DFT results

formula	space group	case	theory	remark	result
La2FeAlO6 (lanthanum iron aluminum oxide)	I4/m	-1.5% biaxial strain in the (001) plane	DFT-HSE06	not the ground state	lowest q = 0 optical phonon frequency ν_opt (minus sign if imaginary) -51.76 cm-1
MoNi2Al3 intermetallic	P4/mmm	-	PET-OMat-S (machine-learned potential)	-	lowest q = 0 optical phonon frequency ν_opt (minus sign if imaginary) 114.6 cm-1
Mg2ScAg intermetallic	P4mm	on the lattice of Mg2ScCu	DFT-r2SCAN	-	resistivity–mean free path product in the basal plane 11.12 10⁻¹⁶ Ω m²; c-axis resistivity–mean free path product 12.47 10⁻¹⁶ Ω m²
ordered Zr0.5Ti0.5O2Br2	C2	-	r2SCAN+D3(BJ)	without LO-TO splitting	ω_max(Γ) 955 cm-1
Cu5Sn intermetallic	R32	-	DFT-HSE06	-	cell volume per atom 13.6 Å³ per atom
MoMnFeAl intermetallic	P4mm	+3.6% biaxial strain in the (100) plane, other dimensions held	DFT-r2SCAN	-	lowest q = 0 optical phonon frequency ν_opt (minus sign if imaginary) 121.7 cm-1
ε1-Cu3Ge	Pmmn	-1.5% biaxial strain in the (001) plane	DFT-HSE06	-	calculated electronic band gap 0.00 eV
In2SnPb	I-4m2	-2% uniaxial strain along [010]	PET-OMAD-S (machine-learned potential)	doubtful: it relaxed to a cell whose proportions differ from the given one's by over 8%	energy difference ΔE with respect to the unstrained lattice 0.772 meV atom⁻¹; σ_uniaxial (tensile > 0) -0.485 GPa